First-principles data

formula; space group; case; functional; remark; result
Y3AgZn2(1 0 1); P4/mmm, tetragonal; 10.1 Å thin film; vdW-DF2; -; E_vac − EF 3.69 eV
MnPtNi2; P4/mmm, tetragonal; neutral interstitial O atom, cell size N_atoms = 32; r²SCAN; -; greatest distance moved by any host atom 0.165 angstrom
ZrSnS4; Pmn2_1, orthorhombic; isolated sheet, 2 ML; r2SCAN+rVV10; -; hole conductivity effective mass (directional harmonic mean) 0.362 m₀
SrAgCrTe3(0 1 0); P2_1/m, monoclinic; 6.3 Å thin film; r²SCAN; -; maximum local spin moment 3.597 Bohr magnetons
Mg2HgZnSe2S2; C2; -; SCAN+rVV10; -; atomic volume 23.8 Å3/atom
Te; Pm-3m; (111) surface, 9.1 Å film; HSE06; doubtful: it includes the strain energy of another functional's geometry; surface energy per unit area 0.35 J m⁻²
TiW2(0 0 1); I4/mmm, tetragonal; 9.5 Å thin film; HSE12s; -; E_vac − EF 4.00 eV
Ta4Pd; Fmmm, orthorhombic; -; PBEsol; -; K0 211 GPa
Co6HfZr2Si6; I4/mmm, tetragonal; Bi atom occupying a Si lattice site (site 1 of 3), 8.33% Bi doping; SCAN+rVV10; -; density of states N(E) averaged over approximately EF ± 0.4 eV 0.510 states/eV per atom
MgCu2SiS2Se2; Fmm2; -; LDA; -; calculated VBM–CBM gap 1.00 eV
Hf2Nb2Ti3C7; R-3m, rhombohedral; Zr atom occupying a Hf lattice site, 16.7% Zr doping; r²SCAN; -; density of states N(E) averaged over approximately EF ± 0.4 eV 0.204 states/eV per atom
Cs2CeCl6(1 1 1); Fm-3m, cubic; 18.3 Å thin film; HSE06; -; electron affinity (EA) 4.44 eV